[GGA-PBEsol] InGaS2 (indium gallium sulfide) (Pmn21): lattice parameter a = 3.773 Å, b-axis lattice constant = 4.464 Å, c = 10.14 Å, theoretical density = 4.835 g/cm^3, average nearest-neighbor distance = 2.383 Å, shortest nearest-neighbor distance = 2.310 Å
[PBE+D3(BJ)] SSe3Sn2 (P3m1): lattice parameter a = 3.796 Å, c = 11.90 Å
[GGA-PBEsol] Al2CNTi4 (P-3m1): lattice parameter a = 3.005 Å, c = 13.56 Å, theoretical density = 4.251 g/cm^3, average nearest-neighbor distance = 2.264 Å, shortest nearest-neighbor distance = 2.070 Å [observed: Ti2AlC0.5N0.5 (alloy, hexagonal, P63/mmc): density = 4.2 g/cm³ (polycrystal, experimental density)]
[GGA-PBE] TaNbC2 (tantalum niobium carbide) (P3m1), Sn_Ta, substituted fraction x = 1/9: lattice parameter a = 3.070 Å, c = 5.766 Å, ⟨d⟩ from the doped site to its 6 NNs = 2.457 Å, relative variation of the volume per atom = 1.193 %
[GGA-PBE] MgZrO3 (magnesium zirconium oxide) (R3c): lattice parameter a = 5.325 Å, c = 14.37 Å, theoretical density = 4.618 g/cm^3, average nearest-neighbor distance = 2.051 Å, shortest nearest-neighbor distance = 2.046 Å
[PBE+D3(BJ)] Ga2SSe (C2/m): lattice parameter a = 32.12 Å, b-axis lattice constant = 3.692 Å, c = 6.385 Å, theoretical density = 4.472 g/cm^3, average nearest-neighbor distance = 2.390 Å, lattice parameter β (conventional cell) = 100.8 °
[GGA-PBEsol] GeSSnTe (R3m): lattice parameter a = 4.112 Å, c = 20.53 Å, theoretical density = 5.817 g/cm^3, average nearest-neighbor distance = 2.791 Å, shortest nearest-neighbor distance = 2.746 Å
[GGA-PBEsol] Li2AgSn2, (001) film, about 10 Å thick (on the ordered crystal's own axes): lattice parameter a = 4.551 Å, b-axis lattice constant = 4.551 Å, average nearest-neighbor distance = 2.725 Å, vertical distance between the top and bottom atoms = 8.132 Å
[GGA-PBE] TaWN2 (Imm2): lattice parameter a = 2.918 Å, b-axis lattice constant = 11.55 Å, c = 5.037 Å, theoretical density = 15.37 g/cm^3, average nearest-neighbor distance = 2.214 Å, shortest nearest-neighbor distance = 2.214 Å
[LDA] wurtzite InN (P63mc): lattice parameter a = 3.498 Å, c = 5.654 Å, theoretical density = 7.139 g/cm^3, average nearest-neighbor distance = 2.133 Å, shortest nearest-neighbor distance = 2.133 Å [observed: a = 3.54, c = 5.704 Å (hexagonal), density = 6.78 g/cm³ (wurtzite)]
[GGA-PBE] CoZrP2 (cobalt zirconium phosphide) (P4/nmm): lattice parameter a = 3.596 Å, c = 8.912 Å, theoretical density = 6.114 g/cm^3, average nearest-neighbor distance = 2.440 Å, shortest nearest-neighbor distance = 2.239 Å
[GGA-PBE] PdNiAuAg intermetallic (Cm): lattice parameter a = 9.379 Å, b-axis lattice constant = 2.833 Å, c = 4.787 Å, lattice parameter β (conventional cell) = 102.8 °